DFT results

BaCrSbO6 (space group P312) by r²SCAN+U -> formation energy -2.1 eV/atom
KSnSbTe3 (space group P21/m) by r²SCAN+rVV10 -> band centre from the valence band top (filled shells, Sb 5s) -8.81 eV, electrons per atom (filled shells, Sb 5p) 2.6, electrons per atom (filled shells, Te 5s) 1.8, band centre from the valence band top (filled shells, Te 5s) -11.09 eV, electrons per atom (filled shells, Te 5p) 4.5, band centre from the valence band top (filled shells, Te 5p) -2.48 eV
ZrTaFeRu (space group P4mm) by r²SCAN -> electrons per atom (filled shells, Zr 4d) 3.1, band centre from the Fermi level (filled shells, Zr 4d) -2.52 eV, electrons per atom (filled shells, Ta 5d) 3.9, band centre from the Fermi level (filled shells, Ta 5d) -3.03 eV, electrons per atom (filled shells, Fe 3d) 6.8, band centre from the Fermi level (filled shells, Fe 3d) -2.00 eV
BiInO4 (space group Cmmm) by r²SCAN -> volume 13 Å³/atom
FrAgAu2S2 (space group C2/m) by r²SCAN+rVV10 -> volume 29 Å³/atom
CsCuGaF6 (space group Imma) by r²SCAN shifted to the HSE06 gap -> onset of direct absorption at 1 per μm 4.69 eV, calculated onset above band gap 0.15 eV, onset of direct absorption at 10 per μm 6.20 eV, direct absorption at 589 nm 0.00 per μm, efficiency of an ideal solar cell 0.5 μm thick by direct absorption 0.0 %
In7Bi3 (space group Cmmm) by r²SCAN+rVV10 -> reflectance (450 nm) 77 %, reflectance (550 nm) 82 %, reflectance (633 nm) 84 %, reflectance (650 nm) 84 %
LaRhGe (space group P21/c) by r²SCAN -> mean Bader charge (La) 1.44 e, mean Bader charge (Rh) -1.02 e, mean Bader charge (Ge) -0.42 e
ScTi2NiIr2Al3 (space group Amm2) by r²SCAN -> field gradient Vzz (Sc) -2.76 ×10²¹ V/m², field gradient's asymmetry (Sc) 0.57, quadrupole coupling size (Sc) 14.7 MHz, highest NQR line (Sc) 3.04 MHz, field gradient Vzz (Ti) 3.78 ×10²¹ V/m², field gradient's asymmetry (Ti) 0.22
Mg4Rh5Sn (space group P4/mmm) by r²SCAN -> interband ε2 (0.5 eV) 62, interband ε2 (0.75 eV) 38, interband ε2 (1 eV) 23, interband ε2 (1.25 eV) 20, interband ε2 (1.5 eV) 17, interband ε2 (2 eV) 15
KPb2CeBr8 (space group P2/m) by r²SCAN+U -> sizes of spin moments (with spin-orbit coupling, Ce) 1.00 μB, net spin moment (with spin-orbit coupling) 0.99 μB per formula unit
Ag3In (space group C2/m) by r²SCAN -> unscreened plasma energy of free electrons 8.24 eV, least unscreened plasma energy over polarisations 7.94 eV, lowest plasmon 8.22 eV, plasmonic quality −ε1/ε2 at 633 nm 1.2, sunlight absorbed by an opaque piece 19 %, daylight through a 10 nm film 27 %